First-principles data

Within HISS, triclinic ordered Sr3Ga4.5Al6.5Zn [P1] (dopants close together) (remark: doubtful: it includes the strain energy of another functional's geometry) is found to have a pairwise interaction energy ΔE_int (positive = repulsive) of -0.046 eV.
Neutral antisite In on the Ga sublattice (InGa) (site 6 of 6) in rhombohedral ordered In0.25Ga0.75Sb [R3m] (vs. pure elements, 48 atoms/cell) was studied in PBEsol, where its E_f equals 0.1 eV.
Within PBEsol, P substituting for N in BN [F-43m] (1 in 27) is found to have a substitution energy E_sub of 7.0 eV.
Within v2-sregTM, a freestanding sheet of β-copper monoiodide [P-3m1] (layer count 1) is found to have a harmonic mean of the directional hole effective masses of 0.596 m_0.
An Ir-on-Si substitution (IrSi) in tetragonal ZrNi2Si2 [I4/mmm] (substituted fraction x = 1/10) was studied in PBEsol, where its electronic DOS in a window of about ±0.4 eV centered on the Fermi energy equals 0.619 states/eV per atom.
Within r²SCAN, indium monoantimonide-IV [Cmcm] (remark: doubtful: it relaxed to a cell whose proportions differ from the given one's by over 8%) is found to have an electronic DOS in a window of about ±0.4 eV centered on the Fermi energy of 0.386 states/eV per atom.
Neutral antisite Mg on the Al sublattice (MgAl) in tetragonal MgAg6Al [P4/mmm] (vs. pure elements, 32 atoms/cell) was studied in PBEsol, where its E_f equals -0.3 eV.
Within PBEsol, tetragonal MgZr2As2 [P4/mbm] is found to have an atomic volume of 19 Å3/atom.
A (100) slab of orthorhombic ZrIrAs [Imm2] (4.1 Å slab) was studied in r²SCAN, where its E_surf equals 1.7 J m-2.
Within PBEsol, the (0001) surface of BaMn3As3 [P63/m] (8.2 Å film) is found to have a workfunction of 4.0 eV.
Neutral interstitial N (N_i) in monoclinic ordered Hf1.5Ti0.5CN [C2/m] (periodic cell with 48 atoms) was studied in r²SCAN, where its maximum host-atom displacement equals 0.572 Å.
Within r²SCAN, neutral antisite Bi on the Pd sublattice (BiPd) in cubic Bi2Pd [Pa-3] (Bi-rich environment, 24 atoms per supercell) (remark: doubtful) is found to have an E_f of 1.0 eV.